DFT results

Crystal, System, Functional, Remark, Result
amorphous InGaZnO4, "O atom (bonded to 2 Ga and 1 Zn; to 2 Ga and 2 Zn without the defect; 3.68 Å from the defect) at an O vacancy (charge 0; the missing O was bonded to 2 In, 1 Ga and 1 Zn; nearest metals In at 2.1 Å, Zn at 2.2 Å, In at 2.3 Å, Ga at 2.4 Å and Zn at 3.3 Å)", r2SCAN, such values missed their lab check; a learned potential made the glass, oxygen-17 quadrupolar coupling C_Q 5.11 MHz; electric field gradient asymmetry parameter 0.33
"amorphous multicomponent oxide with In, Ga and Zn cations in a mole ratio of 2:3:1", "O atom (bonded to 3 In and 1 Zn; 2.97 Å from the defect) at an O vacancy holding two H (charge +2; as one H on metal and a hydroxyl; the missing O was bonded to 1 In and 2 Ga; nearest metals Ga at 2.0 Å, In at 2.0 Å, Ga at 2.5 Å, Zn at 3.5 Å and Ga at 3.5 Å)", LAK on r2SCAN geometries, such values missed their lab check; a learned potential made the glass, oxygen-17 quadrupolar coupling C_Q 1.23 MHz